r2SCAN+rVV10//rev-vdW-DF2 run on the reaction Rh(cod)* → Rh(cyclo[CCH2CH2CHCHCH2CH2CH])* + H* on Rh(211), cod: 1,5-cyclooctadiene (remark: the same calculation in rev-vdW-DF2 missed its lab check; the slab's lower magnetic state isn't used) finished: energy barrier for the surface reaction from the adsorbed initial state = 0.22 eV
optB88-vdW//rev-vdW-DF2 run on H atom transfer from adsorbed SiHF2 to the Si-terminated TaSi2(10-12) surface, leaving SiF2* (remark: the same calculation in rev-vdW-DF2 missed its lab check) finished: energy barrier for the surface reaction from the adsorbed initial state = 0.33 eV
r2SCAN+rVV10//rev-vdW-DF2 run on decomposition of adsorbed Ta(NH)I to adsorbed Ta(NH) and adsorbed I on the nitrogen-terminated (10-11) face of ε-TaN (remark: the same calculation in rev-vdW-DF2 missed its lab check) finished: energy barrier for the surface reaction from the adsorbed initial state = 0.27 eV
rev-vdW-DF2 run on C2H6* dissociation to C2H5* + H* at the (111) surface of molybdenum (remark: this method missed its lab check) finished: energy barrier for the surface reaction from the adsorbed initial state = 0.55 eV, E_a,app (from the gas-phase reactant) = 0.25 eV
rev-vdW-DF2 run on the reaction CH3C(CH3)CH3* → CH3C(CH2)CH3* + H* on Ru(10-11) (remark: this method missed its lab check) finished: energy barrier for the surface reaction from the adsorbed initial state = 0.04 eV
rev-vdW-DF2 run on reaction AlF* → Al* + F* on Al-terminated γ-TiAl(110) (remark: this method missed its lab check; the saddle has no imaginary mode on a rigid slab) finished: energy barrier for the surface reaction from the adsorbed initial state = 0.89 eV, E_a,app (from the gas-phase reactant) = -1.22 eV
r2SCAN+rVV10//rev-vdW-DF2 run on the reaction AlClI3* → AlClI2* + I* on Al/Rh-terminated RhAl(110) (remark: the same calculation in rev-vdW-DF2 missed its lab check; the saddle is mainly another motion than the bond's breaking; further bonds break past the saddle) finished: energy barrier for the surface reaction from the adsorbed initial state = 0.11 eV
RPBE//rev-vdW-DF2 run on CH3CH2CHCH2_ad → CH3CH2CHCH_ad + H_ad on PtSi (011) (Si-terminated, axes b < a < c) finished: energy barrier for the surface reaction from the adsorbed initial state = 1.72 eV, E_a,app (from the gas-phase reactant) = 0.74 eV
r2SCAN+rVV10//rev-vdW-DF2 run on CH3I(ads) → CH3(ads) + I(ads) on hexagonal MoSi2(10-11) (Si termination) (remark: the same calculation in rev-vdW-DF2 missed its lab check) finished: energy barrier for the surface reaction from the adsorbed initial state = 0.66 eV, E_a,app (from the gas-phase reactant) = 0.14 eV
r2SCAN+rVV10//rev-vdW-DF2 run on Ni(CO)2* → Ni(CO)* + CO* on Al/Ni-terminated NiAl(110) (remark: the same calculation in rev-vdW-DF2 missed its lab check) finished: energy barrier for the surface reaction from the adsorbed initial state = 0.55 eV
optB88-vdW//rev-vdW-DF2 run on Ir(cyclo-C(CHCH3)CHCHCHCH)(CO)2* → Ir(CO)2* + cyclo-C(CHCH3)CHCHCHCH* on Ir(111) (remark: the same calculation in rev-vdW-DF2 missed its lab check) finished: energy barrier for the surface reaction from the adsorbed initial state = 0.65 eV
optB88-vdW//rev-vdW-DF2 run on CH3C(CH)OH* dissociation to CH2C(CH)OH* + H* at the (111) surface of copper (remark: the same calculation in rev-vdW-DF2 missed its lab check) finished: energy barrier for the surface reaction from the adsorbed initial state = 1.42 eV
r2SCAN+rVV10//rev-vdW-DF2 run on CHNH2* dissociation into CHNH* and H* on the Si-terminated C49-TiSi2(021) surface (a < c < b) (remark: the same calculation in rev-vdW-DF2 missed its lab check; the surface itself rearranges) finished: energy barrier for the surface reaction from the adsorbed initial state = 0.96 eV
optB88-vdW//rev-vdW-DF2 run on H atom transfer from adsorbed CH3CH to the Si-terminated CoSi2(111) surface, leaving CH3C* (remark: the same calculation in rev-vdW-DF2 missed its lab check) finished: energy barrier for the surface reaction from the adsorbed initial state = 1.44 eV
rev-vdW-DF2 run on the reaction SiBr2Cl* → SiBr2* + Cl* on Si-terminated tetragonal WSi2(112) (remark: this method missed its lab check) finished: energy barrier for the surface reaction from the adsorbed initial state = 0.19 eV
rev-vdW-DF2 run on NH* dissociation to H* and N* on the Co/Si-terminated CoSi(100) surface (remark: this method missed its lab check) finished: energy barrier for the surface reaction from the adsorbed initial state = 1.41 eV